{"compound": "NiAl", "space_group": "Pm-3m", "system": "bound C–vacancy pair, with the vacancy on the Ni site,, C next to 1 Ni and 4 Al", "method": "r2SCAN", "lowest of the three local vibrational mode energies of C (host atoms fixed) [meV]": 51, "intermediate ħω of the three localized C modes in a rigid host lattice [meV]": 76, "highest C vibrational frequency ħω in the rigid-lattice approximation [meV]": 76}
{"compound": "OsAl", "space_group": "Pm-3m", "system": "interstitial C, most stable site, C next to 2 Al and 4 Os", "method": "r2SCAN", "lowest of the three local vibrational mode energies of C (host atoms fixed) [meV]": 70, "intermediate ħω of the three localized C modes in a rigid host lattice [meV]": 70, "highest C vibrational frequency ħω in the rigid-lattice approximation [meV]": 106}